Relaxed structures from a DFT study of the reaction La-O + H2S → La-SH + H-O of one molecule with one La-O bond in amorphous La2Si2O7

They can include metastable forms, forms that only their symmetry keeps from distorting, and reference structures, such as a clean host or a free molecule. Many lattices were held, and may come from another functional. Learned potentials proposed many of the starting structures, and made any amorphous part.

A cell of the film with the gas or its products, at a minimum along the reaction's path (2 H, 20 La, 70 O, 1 S and 20 Si atoms), relaxed in r2SCAN+rVV10:
113
Lattice="11.6534 -0.298 -0.0912 -0.302 11.5676 0.1782 -0.0929 0.1776 11.7196" pbc="T T T"
O 10.59 2.778 0.056
Si 11.347 6.144 0.095
La 6.426 5.496 0.215
O 4.805 3.329 0.271
O 0.664 5.114 0.313
O 0.781 7.64 0.31
O 1.454 2.554 0.435
La 8.213 2.042 0.778
Si 0.316 3.605 0.846
La 9.143 8.645 0.776
O 9.902 10.925 1.261
O 10.364 6.117 1.398
O 5.335 7.96 1.411
La 2.972 7.313 1.457
O 3.69 11.059 1.58
O 6.101 1.358 1.725
Si 5.361 2.784 1.676
O 6.606 3.826 1.987
O 7.368 6.546 2.231
O 3.779 5.441 2.401
O 7.54 9.166 2.415
O 0.169 3.873 2.482
Si 10.01 -0.07 2.595
O 11.009 1.246 2.645
Si 6.481 7.915 2.569
O 8.497 0.44 2.808
O 9.145 3.135 2.81
O 4.308 2.866 2.932
Si 10.762 6.501 2.937
O 10.17 8.021 3.002
O 2.723 9.04 3.021
Si 3.148 10.616 3.041
Si 10.643 2.75 3.202
O 1.71 11.38 3.252
O 0.712 6.901 3.361
Si 4.021 4.393 3.586
La 7.728 4.787 3.814
O 10.246 10.526 3.93
O 10.158 5.434 3.962
La 6.462 0.647 4.082
La 0.539 9.408 4.073
O 6.144 7.907 4.165
O 4.169 11.012 4.207
La 1.811 1.64 4.444
O 2.675 4.044 4.465
O 5.242 4.776 4.581
La 8.58 8.949 4.696
O 11.12 2.749 4.757
La 0.743 5.157 5.121
O 7.172 2.461 5.527
O 8.193 6.694 5.639
O 8.035 11.093 5.717
O 3.534 1.578 5.793
O 10.66 8.402 5.758
O 1.052 10.829 5.893
O 8.796 4.266 6.166
La 5.769 7.01 6.33
O 1.266 7.52 6.442
O 3.426 6.059 6.475
O 5.698 11.162 6.494
La 9.644 1.34 6.57
O 10.727 5.963 6.622
O 3.719 8.641 6.597
Si 9.074 5.8 6.657
O 0.623 1.359 6.789
Si 7.429 3.465 6.793
La 4.077 3.636 6.782
Si 11.364 7.481 6.84
La 3.475 11.015 6.923
O 6.304 4.578 7.045
Si 7.109 10.628 7.001
O 1.604 3.683 7.05
Si 2.802 7.422 7.056
O 7.315 9.032 7.222
Si 0.282 11.262 7.277
O 10.371 10.808 7.496
Si 0.73 2.604 7.889
O 8.086 2.715 8.042
O 10.846 2.777 8.023
O 8.014 -0.059 8.087
H 1.271 5.262 8.216
O 8.678 6.068 8.189
O 11.241 7.954 8.339
O 1.345 10.825 8.418
O 4.462 1.887 8.614
O 2.716 7.325 8.72
O 5.321 7.202 8.789
O 3.904 4.857 9.065
O 4.719 10.765 9.094
La 8.961 8.336 9.158
O 1.267 2.023 9.291
Si 4.017 6.429 9.389
Si 5.028 0.692 9.53
S 0.819 5.121 9.468
La 9.407 4.132 9.605
Si 7.911 0.159 9.728
H 1.277 6.297 9.889
La 0.938 9.25 10.134
O 6.529 0.956 10.151
O 9.094 1.081 10.316
La 3.052 3.1 10.461
O 7.552 10.221 10.509
O 10.253 6.42 10.577
La 5.492 8.927 10.603
O 10.424 9.586 10.602
O 3.968 0.683 10.807
La 11.382 0.6 10.997
O 4.061 6.712 10.995
O 7.501 7.627 11.02
O 7.806 4.098 11.163
O 3.235 9.534 11.328
O 1.336 11.206 11.679
Si 2.931 11.053 11.847

A cell of the film with the gas or its products, at a minimum along the reaction's path (2 H, 20 La, 70 O, 1 S and 20 Si atoms), relaxed in r2SCAN+rVV10:
113
Lattice="11.6534 -0.298 -0.0912 -0.302 11.5676 0.1782 -0.0929 0.1776 11.7196" pbc="T T T"
O 10.584 2.972 0.054
Si 11.444 6.204 0.161
O 4.777 3.312 0.265
La 6.301 5.518 0.315
O 1.427 2.598 0.416
O 0.784 7.77 0.442
O 0.819 5.234 0.471
La 8.205 2.086 0.814
Si 0.343 3.706 0.843
La 9.162 8.524 0.774
O 9.903 10.776 1.304
O 10.404 6.113 1.433
O 5.345 7.958 1.44
La 2.978 7.29 1.482
O 3.714 11.063 1.588
O 6.097 1.335 1.708
Si 5.335 2.75 1.663
O 6.576 3.788 2.024
O 7.352 6.523 2.277
O 10.934 1.247 2.431
O 3.98 5.436 2.353
O 7.58 9.125 2.427
O 0.183 3.864 2.498
Si 9.981 -0.103 2.58
Si 6.486 7.911 2.606
O 8.471 0.412 2.81
O 9.14 3.135 2.826
O 4.275 2.826 2.917
Si 10.782 6.489 2.981
O 10.18 8.01 3.038
O 2.728 9.039 3.018
Si 3.187 10.604 3.048
Si 10.647 2.708 3.146
O 1.771 11.402 3.29
O 0.727 6.886 3.425
Si 4.07 4.381 3.558
La 7.734 4.779 3.849
O 10.169 5.414 3.992
La 0.548 9.43 4.049
O 10.265 10.611 3.988
La 6.43 0.688 4.104
O 6.149 7.92 4.201
O 4.24 10.95 4.2
La 1.904 1.692 4.444
O 2.679 4.124 4.381
O 5.282 4.67 4.601
O 11.122 2.615 4.696
La 8.596 8.966 4.696
La 0.731 5.116 5.159
O 7.293 2.433 5.615
O 8.208 6.737 5.649
O 3.657 1.562 5.723
O 10.695 8.409 5.745
O 8.008 11.1 5.717
O 1.085 10.754 5.925
O 8.844 4.325 6.182
La 5.809 7.064 6.409
O 1.305 7.489 6.423
La 9.654 1.276 6.467
O 3.517 6.065 6.5
O 5.69 11.22 6.527
O 10.745 5.994 6.625
O 3.737 8.642 6.642
Si 9.094 5.861 6.675
O 0.592 1.284 6.776
La 4.192 3.644 6.778
O 1.792 3.508 6.875
Si 7.543 3.478 6.856
Si -0.239 7.793 6.915
La 3.475 11.002 6.946
Si 7.093 10.666 7.023
O 6.396 4.574 7.097
Si 2.827 7.4 7.072
O 7.296 9.073 7.257
Si 0.276 11.189 7.284
O 10.353 10.731 7.465
O 10.988 2.969 7.647
Si 0.861 2.565 7.777
H 11.265 3.9 7.995
O 8.046 -0.012 8.083
O 8.257 2.763 8.095
O 8.711 6.176 8.204
O 11.302 7.992 8.318
O 1.337 10.828 8.451
O 4.442 1.897 8.612
O 2.694 7.312 8.732
O 5.293 7.222 8.831
O 3.941 4.861 9.09
La 9.036 8.495 9.125
O 4.73 10.788 9.107
H 0.73 6.335 9.205
O 1.163 2.057 9.26
S 0.697 5.012 9.359
Si 3.983 6.436 9.417
Si 5.032 0.718 9.538
Si 7.931 0.198 9.735
La 9.355 4.325 9.762
O 6.545 1 10.13
La 0.978 9.237 10.167
O 9.118 1.087 10.373
La 2.998 3.155 10.434
O 7.564 10.245 10.473
O 10.341 6.542 10.647
La 5.523 8.932 10.611
O 10.462 9.648 10.578
O 3.98 0.712 10.819
O 4.021 6.72 11.026
O 7.49 7.63 11.044
La 11.38 0.593 11.139
O 7.754 4.17 11.244
O 3.258 9.553 11.332
O 1.36 11.231 11.693
Si 2.956 11.07 11.853

A cell of the film after the reaction (2 H, 20 La, 70 O, 1 S and 20 Si atoms), relaxed in r2SCAN+rVV10:
113
Lattice="11.6534 -0.298 -0.0912 -0.302 11.5676 0.1782 -0.0929 0.1776 11.7196" pbc="T T T"
O 10.54 2.854 0.049
Si 11.388 6.157 0.122
O 4.766 3.331 0.261
O 0.693 5.128 0.345
La 6.316 5.528 0.284
O 1.4 2.543 0.409
O 0.769 7.689 0.402
La 8.196 2.049 0.788
Si 0.289 3.619 0.834
La 9.175 8.556 0.766
O 9.893 10.86 1.258
O 10.387 6.083 1.423
O 5.337 7.965 1.422
La 2.977 7.314 1.46
O 3.679 11.055 1.543
O 6.08 1.343 1.694
Si 5.332 2.765 1.653
O 6.578 3.799 2.003
O 7.345 6.531 2.257
O 3.895 5.442 2.358
O 7.574 9.14 2.398
O 0.159 3.856 2.481
Si 9.983 -0.091 2.569
O 10.966 1.239 2.574
Si 6.486 7.923 2.579
O 8.467 0.417 2.778
O 9.127 3.119 2.835
O 4.282 2.843 2.916
Si 10.778 6.481 2.958
O 10.179 8 3.012
O 2.725 9.047 3.007
Si 3.159 10.622 3.012
Si 10.636 2.728 3.191
O 1.728 11.396 3.248
O 0.727 6.884 3.396
Si 4.045 4.388 3.558
La 7.731 4.786 3.822
O 10.238 10.543 3.928
O 10.173 5.412 3.98
La 0.541 9.422 4.048
La 6.438 0.69 4.079
O 6.148 7.938 4.174
O 4.198 11.015 4.162
La 1.856 1.664 4.428
O 2.673 4.089 4.407
O 5.261 4.719 4.582
O 11.123 2.699 4.744
La 8.585 8.973 4.686
La 0.749 5.149 5.14
O 7.231 2.448 5.606
O 8.201 6.724 5.631
O 10.672 8.423 5.724
O 8.036 11.153 5.708
O 3.584 1.571 5.757
O 1.039 10.832 5.89
O 8.832 4.305 6.161
La 5.792 7.058 6.355
O 1.28 7.555 6.428
La 9.639 1.337 6.542
O 3.447 6.081 6.461
O 3.74 8.661 6.547
O 5.682 11.167 6.456
O 10.739 5.998 6.607
Si 9.09 5.843 6.653
O 0.576 1.338 6.799
Si 7.5 3.498 6.833
La 4.161 3.652 6.766
Si 11.376 7.512 6.817
La 3.464 11.013 6.927
O 1.753 3.586 6.978
Si 2.82 7.448 7.03
Si 7.099 10.674 6.981
O 6.368 4.607 7.068
O 7.327 9.083 7.205
Si 0.254 11.227 7.277
O 10.331 10.805 7.478
Si 0.873 2.566 7.849
O 11.01 2.977 7.911
O 7.984 0.017 8.057
O 8.208 2.787 8.082
H 1.352 5.361 8.164
O 8.694 6.132 8.183
O 11.206 8.025 8.296
H 11.387 3.855 8.383
O 1.308 10.789 8.421
O 4.455 1.945 8.616
O 2.751 7.398 8.691
O 5.329 7.244 8.792
O 3.939 4.899 9.04
La 8.971 8.433 9.136
O 4.71 10.818 9.075
O 1.264 1.979 9.279
S 0.836 5.302 9.395
Si 4.007 6.472 9.376
Si 5.002 0.739 9.531
Si 7.894 0.198 9.709
La 9.327 4.303 9.739
La 0.957 9.141 10.118
O 6.513 0.988 10.152
O 9.092 1.087 10.315
La 2.981 3.208 10.437
O 7.546 10.241 10.438
O 10.246 6.51 10.644
La 5.504 8.952 10.597
O 10.439 9.603 10.58
O 3.92 0.711 10.785
La 11.374 0.536 11.021
O 4.05 6.738 10.989
O 7.476 7.637 11.041
O 7.739 4.15 11.207
O 3.246 9.536 11.296
O 1.316 11.152 11.663
Si 2.914 11.051 11.811
